Computed values

Formula; Space group; Case; Theory; Remark; Average electron effective mass [m₀]
orthorhombic Sn3GeO8; Immm; +0.5% isotropic strain within the (100) plane; r²SCAN; -; 0.22
tetragonal Li2TaNbO6; P4/m; -; mBJ; -; 0.61
orthorhombic BaPbZr2O6; Pmm2; -; vdW-DF; doubtful; 0.68
monoclinic GeSiO4; P21; -; GGA-PBEsol; -; 0.57